InGaZnO4 in the amorphous phase, O atom (bonded to 3 In and 1 Ga; 3.37 Å from the defect) at an O vacancy holding two H (charge +2; as one H on metal and a hydroxyl; the missing O was bonded to 1 In and 2 Ga; nearest metals Ga at 1.9 Å, Ga at 2.1 Å, In at 2.3 Å, Zn at 2.9 Å and Zn at 3.1 Å) / LAK on r2SCAN geometries (remark: such values missed their lab check; a learned potential made the glass; includes a lasting rearrangement of the glass) / ¹⁷O NMR quadrupolar coupling parameter C_Q 2.34 MHz